Within B3LYP, Pb$_{7}$CrZr$_{8}$O$_{24}$ (P1, triclinic) (remark: the magnetic order is undecided) is found to have a site magnetic moment (max.) of 2.94 Bohr magnetons, a μ_0M_s of 0.08 T and a FM stabilisation energy against the most favourable competing order of 0.0 meV per magnetic atom.

Sr$_{7}$Mn$_{4}$SnSb$_{4}$O$_{24}$ (P1, triclinic) was studied in DFT-HSE06, where its site magnetic moment (max.) equals 3.30 Bohr magnetons, its μ_0M_s equals 0.37 T and its FM stabilisation energy against the most favourable competing order equals 2 meV per magnetic atom.

Within DFT-r2SCAN, BiCu$_{7}$O$_{12}$ (Im$\bar{3}$, cubic) is found to have a site magnetic moment (max.) of 0.76 Bohr magnetons, a μ_0M_s of 0.00 T and a FM stabilisation energy against the most favourable competing order of -104 meV per magnetic atom.

Ti$_{4}$NiC$_{2}$ (I4/mmm, tetragonal) was studied in DFT-r2SCAN, where its site magnetic moment (max.) equals 0.79 Bohr magnetons, its μ_0M_s equals 0.00 T, its absolute value of the spin polarization at E$_{F}$ equals 0.00 % and its FM stabilisation energy against the most favourable competing order equals -15 meV per magnetic atom.

Within r2SCAN+U, BaMnB2O5 (P21/c) is found to have a site magnetic moment (max.) of 4.13 Bohr magnetons, a μ_0M_s of 0.00 T and a FM stabilisation energy against the most favourable competing order of -23 meV per magnetic atom.

La$_{3}$ZnSi$_{3}$ (Cmcm, orthorhombic) was studied in DFT-r2SCAN, where its site magnetic moment (max.) equals 0.15 Bohr magnetons, its μ_0M_s equals 0.07 T and its absolute value of the spin polarization at E$_{F}$ equals 21 %.

Rh$_{2}$CrIn (Fm$\bar{3}$m, cubic) was studied in DFT-r2SCAN, where its site magnetic moment (max.) equals 3.16 Bohr magnetons, its μ_0M_s equals 0.00 T, its absolute value of the spin polarization at E$_{F}$ equals 0.00 % and its FM stabilisation energy against the most favourable competing order equals -43 meV per magnetic atom.

Mn$_{5}$Si (C2/m, monoclinic) was studied in DFT-r2SCAN, where its site magnetic moment (max.) equals 3.44 Bohr magnetons, its μ_0M_s equals 0.08 T and its absolute value of the spin polarization at E$_{F}$ equals 38 %.